Simulation summary

crystal	symmetry	system	functional	result
Hg₂AsI₂	P1̄	at 2 gigapascals	rVV10	lowest optical phonon frequency at Γ (imaginary shown as negative) 26.34 cm^-1
Ba₂AuAs	R3̄m	-	PET-OMAD-S (machine-learned potential)	lowest optical phonon frequency at Γ (imaginary shown as negative) 56.58 cm^-1; Tr(κL)/3 at room temperature 1.316 W/mK; κ_lat ⊥ c at room temperature 1.373 W/mK; lattice thermal conductivity in the c direction at room temperature 1.202 W/mK; mean phonon thermal conductivity κph at room temperature, excluding phonon-isotope scattering 1.317 W/mK
Gd3Na2InS6	C2/m	-	r²SCAN	lowest optical phonon frequency at Γ (imaginary shown as negative) 65.40 cm^-1
Hf3TaO	Pm-3m	+4.5% uniaxial strain along [110], other dimensions held	HSE06	lowest optical phonon frequency at Γ (imaginary shown as negative) 89.83 cm^-1
LaRuGe2	R-3m	on the lattice of LaNiGe2	GGA-PBEsol	lowest optical phonon frequency at Γ (imaginary shown as negative) 122.7 cm^-1
In2GaAlP4	Amm2	-	GGA-PBEsol	lowest optical phonon frequency at Γ (imaginary shown as negative) 53.98 cm^-1; Tr(κL)/3 at room temperature 34.15 W/mK; mean phonon thermal conductivity κph at room temperature, excluding phonon-isotope scattering 34.52 W/mK
CuPO₄	I4̄	-	GGA-PBEsol	lowest optical phonon frequency at Γ (imaginary shown as negative) 180.8 cm^-1; Tr(κL)/3 at room temperature 10.00 W/mK; κ_lat ⊥ c at room temperature 12.99 W/mK; lattice thermal conductivity in the c direction at room temperature 4.030 W/mK; mean phonon thermal conductivity κph at room temperature, excluding phonon-isotope scattering 10.04 W/mK
PbRuTeO₆	P312	-	vdW-DF2	lowest optical phonon frequency at Γ (imaginary shown as negative) 77.46 cm^-1
CaYIr₂	P4/mmm	-	GGA-PBEsol	lowest optical phonon frequency at Γ (imaginary shown as negative) 99.54 cm^-1
SrPbSe2	C2/m	on the lattice of SrSnSe2	GGA-PBEsol	lowest optical phonon frequency at Γ (imaginary shown as negative) 41.63 cm^-1
Cu3Au-type TiIr₃	-	at 5 gigapascals	HSE06	lowest optical phonon frequency at Γ (imaginary shown as negative) 138.1 cm^-1
ScNb₂Mn₃	P4/mmm	at 2 gigapascals	GGA-PBEsol	lowest optical phonon frequency at Γ (imaginary shown as negative) 85.19 cm^-1